Simulation summary

At the LAK on r2SCAN geometries level, a Ga atom (bonded to 5 O; 3.65 Å from the defect) at an O vacancy (charge +2; the missing O was bonded to 2 Ga; nearest metals Ga at 1.9 Å, Ga at 2.7 Å, Ga at 2.8 Å, In at 2.8 Å and Ga at 3.1 Å) in amorphous InGaO_x (In/Ga = 1/2) (remark: such values missed their lab check; a learned potential made the glass) shows a ⁷¹Ga quadrupole coupling C_Q (eQV_zz/h) of 20.8 MHz.